DFT results

dissociative ionization of gaseous SiH(NH2) by electron impact to give SiH + NH2⁺ + 2 e⁻ by PBE0-D3(BJ)//ωB97X-D3(BJ) (remark: not checked against measurements) → minimum energy thermochemically required for the reaction at 0 K 15.50 eV
gas-phase DI process e⁻ + Co(O2CH)2 → 2e⁻ + Co(O2CH)⁺ + O2CH by r²SCAN-D4//ωB97X-D3(BJ) (remark: not checked against measurements) → minimum energy thermochemically required for the reaction at 0 K 12.22 eV
gas-phase dissociative ionization e⁻ + AsH2(vinyl) → AsH2⁺ + C2H3 + 2 e⁻ by PBE0-D3(BJ)//ωB97X-D3(BJ) (remark: not checked against measurements) → minimum energy thermochemically required for the reaction at 0 K 12.48 eV
dissociative ionization of gaseous TaO(NH2) by electron impact to give TaO + NH2⁺ + 2 e⁻ by ωB97M-V//ωB97X-D3(BJ) (remark: not checked against measurements; spin-contaminated) → minimum energy thermochemically required for the reaction at 0 K 15.14 eV
OH⁻ + SO2 fragmentation channel in DEA to gaseous SO2(OH) by r²SCAN-D4//ωB97X-D3(BJ) (remark: not checked against measurements) → minimum energy thermochemically required for the reaction at 0 K -0.20 eV
gas-phase dissociative ionization e⁻ + Ru(PhEt)(dmbd) → Ru(PhEt) + dmbd⁺ + 2 e⁻, PhEt: ethylbenzene, dmbd: 2,3-dimethylbutadiene by PBE0-D3(BJ)//ωB97X-D3(BJ) (remark: not checked against measurements; the double hybrid and the other functionals disagree) → minimum energy thermochemically required for the reaction at 0 K 11.90 eV
reaction CFI(g) + e⁻ → CF(g) + I⁻(g) by r²SCAN-D4//ωB97X-D3(BJ) (remark: not checked against measurements) → minimum energy thermochemically required for the reaction at 0 K -0.90 eV
gas-phase EI fragmentation pathway GaBrI + e⁻ → GaI + Br⁺ + 2e⁻ by r²SCAN-D4//ωB97X-D3(BJ) (remark: not checked against measurements) → minimum energy thermochemically required for the reaction at 0 K 13.72 eV
gas-phase dissociative electron attachment e⁻ + SiH2(NMe2) → SiH2 + NMe2⁻ by r²SCAN-D4//ωB97X-D3(BJ) (remark: not checked against measurements) → minimum energy thermochemically required for the reaction at 0 K 2.70 eV
the gas-phase dissociative electron attachment e⁻ + AlH2(OMe) → AlH2 + OCH3⁻ by ωB97M-V//ωB97X-D3(BJ) (remark: not checked against measurements) → minimum energy thermochemically required for the reaction at 0 K 3.50 eV
gas-phase ion-pair dissociation e⁻ + NiH2 → NiH⁺ + H⁻ + e⁻ by PBE0-D3(BJ)//ωB97X-D3(BJ) (remark: not checked against measurements; a ground state's spin is unsure) → minimum energy thermochemically required for the reaction at 0 K 9.87 eV
gas-phase ion-pair formation e⁻ + Si(OMe)3(StBu) → Si(OMe)2(StBu)⁺ + OCH3⁻ + e⁻ by PBE0-D3(BJ)//ωB97X-D3(BJ) (remark: not checked against measurements) → minimum energy thermochemically required for the reaction at 0 K 9.30 eV
gas-phase dissociative electron attachment e⁻ + SeHMe → SeH + CH3⁻ by B2GP-PLYP-D3(BJ)//ωB97X-D3(BJ) (remark: not checked against measurements) → minimum energy thermochemically required for the reaction at 0 K 2.62 eV
gas-phase EI fragmentation pathway ZrCl3(O2CH) + e⁻ → ZrCl2(O2CH) + Cl⁺ + 2e⁻ by r²SCAN-D4//ωB97X-D3(BJ) (remark: not checked against measurements) → minimum energy thermochemically required for the reaction at 0 K 17.80 eV
NO⁻ + Mo(CO)2 fragmentation channel in DEA to gaseous Mo(CO)2(NO) by ωB97M-V//ωB97X-D3(BJ) (remark: not checked against measurements; unsure, as CCSD(T) disagrees; a ground state's spin is unsure) → minimum energy thermochemically required for the reaction at 0 K 2.34 eV
dissociative ionization of gaseous CH3CHFCH3 by electron impact to give CH3CHF + CH3⁺ + 2 e⁻, parent molecule: 2-fluoropropane by r²SCAN-D4//ωB97X-D3(BJ) → minimum energy thermochemically required for the reaction at 0 K 13.66 eV
gas-phase dissociative electron attachment e⁻ + Si(NEt2)(OMe)2 → Si(OMe)2 + NEt2⁻ by B2GP-PLYP-D3(BJ)//ωB97X-D3(BJ) (remark: not checked against measurements) → minimum energy thermochemically required for the reaction at 0 K 1.27 eV
dissociative electron ionisation of isolated SnCl3(NiPr2) (products: SnCl3, rearranged NiPr2⁺, 2 e⁻) by r²SCAN-D4//ωB97X-D3(BJ) (remark: not checked against measurements) → minimum energy thermochemically required for the reaction at 0 K 7.45 eV
gas-phase negative ion formation via e⁻ + SiHCl2Br → SiHClBr⁻ + Cl by B2GP-PLYP-D3(BJ)//ωB97X-D3(BJ) (remark: not checked against measurements) → minimum energy thermochemically required for the reaction at 0 K 2.23 eV
gas-phase dissociative electron attachment e⁻ + TaMe3 → TaMe2 + CH3⁻ by CCSD(T)//ωB97X-D3(BJ) (remark: not checked against measurements; a ground state's spin is unsure; spin-contaminated) → minimum energy thermochemically required for the reaction at 0 K 3.05 eV
YH(OH)⁺ + H + 2e⁻ channel in electron ionization of gaseous YH2(OH) by ωB97M-V//ωB97X-D3(BJ) (remark: not checked against measurements) → minimum energy thermochemically required for the reaction at 0 K 8.90 eV
gas-phase negative ion formation via e⁻ + VOCl2 → VOCl⁻ + Cl by PBE0-D3(BJ)//ωB97X-D3(BJ) (remark: not checked against measurements) → minimum energy thermochemically required for the reaction at 0 K 2.18 eV
gas-phase ion-pair formation e⁻ + MeCp → C6H6⁺ (SMILES CC1=CC=C[C]1) + H⁻ + e⁻, parent molecule: methylcyclopentadienyl radical by r²SCAN-D4//ωB97X-D3(BJ) (remark: not checked against measurements; a ground state's spin is unsure) → minimum energy thermochemically required for the reaction at 0 K 11.98 eV
gas-phase dissociative ionization e⁻ + ScCl3(OMe2) → ScCl3⁺ + Me2O + 2 e⁻ by PBE0-D3(BJ)//ωB97X-D3(BJ) (remark: not checked against measurements) → minimum energy thermochemically required for the reaction at 0 K 12.18 eV
electron-impact ion-pair formation from gas-phase HfCl(NH2)2 yielding HfCl(NH2)⁺ and NH2⁻ by B2GP-PLYP-D3(BJ)//ωB97X-D3(BJ) (remark: not checked against measurements) → minimum energy thermochemically required for the reaction at 0 K 10.65 eV
gas-phase dissociative electron attachment e⁻ + TiCl2(NMe2) → TiCl2 + NMe2⁻ by CCSD(T)//ωB97X-D3(BJ) (remark: not checked against measurements) → minimum energy thermochemically required for the reaction at 0 K 3.20 eV
electron-impact ion-pair formation from gas-phase W(C6H6) giving C6H6⁺ + W⁻ by B2GP-PLYP-D3(BJ)//ωB97X-D3(BJ) (remark: not checked against measurements; a ground state's spin is unsure) → minimum energy thermochemically required for the reaction at 0 K 10.62 eV
gas-phase ion-pair formation e⁻ + InCl(NMe3) → In(NMe3)⁺ + Cl⁻ + e⁻ by r²SCAN-D4//ωB97X-D3(BJ) (remark: not checked against measurements) → minimum energy thermochemically required for the reaction at 0 K 5.89 eV
gas-phase dissociative ionization e⁻ + AsH2(OMe) → AsH(OMe) + H⁺ + 2 e⁻ by PBE0-D3(BJ)//ωB97X-D3(BJ) (remark: not checked against measurements) → minimum energy thermochemically required for the reaction at 0 K 16.50 eV
NH2⁻ + SiH(NH2) fragmentation channel in DEA to gaseous SiH(NH2)2 by CCSD(T)//ωB97X-D3(BJ) (remark: not checked against measurements) → minimum energy thermochemically required for the reaction at 0 K 2.01 eV
the gas-phase ion-pair formation e⁻ + MoOCl(NMe2) → MoO(NMe2)⁺ + Cl⁻ + e⁻ by B2GP-PLYP-D3(BJ)//ωB97X-D3(BJ) (remark: not checked against measurements; a ground state's spin is unsure) → minimum energy thermochemically required for the reaction at 0 K 8.05 eV
the gas-phase dissociative electron attachment e⁻ + allyl → CH2=C=CH2 + H⁻, parent molecule: allyl radical by r²SCAN-D4//ωB97X-D3(BJ) (remark: not checked against measurements) → minimum energy thermochemically required for the reaction at 0 K 1.89 eV